First-principles data

Formula; Symmetry; System; Method; Remark; Result
monoclinic ZrO2; -; point defect Ta_i; r2SCAN with HSE06 band edges; "a lower state may be missing; an unsure finite-size correction"; "zero phonon line (electron capture at charge +5) 2.94 eV; relaxation energy (electron capture at charge +5) 0.93 eV; mean phonon energy (electron capture at charge +5) 72 meV; lower bound on the Huang Rhys factor (electron capture at charge +5) 13.0; classical barrier to nonradiative capture (electron capture at charge +5) 1.09 eV; emission width at 300 K (electron capture at charge +5) 0.65 eV"
4H-SiC; -; point defect Mn_Si, site 2a, first coordination shell 4 × C, average site–C distance 1.88 Å; DD-RSH-CAM; this method missed its lab check on levels; "zero phonon line (electron capture at charge 0) 1.93 eV; relaxation energy (electron capture at charge 0) 0.28 eV; mean phonon energy (electron capture at charge 0) 87 meV; lower bound on the Huang Rhys factor (electron capture at charge 0) 3.3; classical barrier to nonradiative capture (electron capture at charge 0) 2.39 eV; emission peak if radiative (electron capture at charge 0) 1.64 eV"
BN; F-43m; P on N's site; DD-RSH-CAM; -; "zero phonon line (electron capture at charge +1) 5.78 eV; relaxation energy (electron capture at charge +1) 0.66 eV; mean phonon energy (electron capture at charge +1) 140 meV; lower bound on the Huang Rhys factor (electron capture at charge +1) 4.7; classical barrier to nonradiative capture (electron capture at charge +1) 9.86 eV; emission peak if radiative (electron capture at charge +1) 5.11 eV"
A-La2O3; -; point defect Ni_La; r2SCAN with HSE06 band edges; this method missed its lab check on levels; "zero phonon line (hole capture at charge -2) 3.38 eV; relaxation energy (hole capture at charge -2) 1.28 eV; mean phonon energy (hole capture at charge -2) 42 meV; classical barrier to nonradiative capture (hole capture at charge -2) 0.86 eV; emission width at 300 K (hole capture at charge -2) 0.67 eV"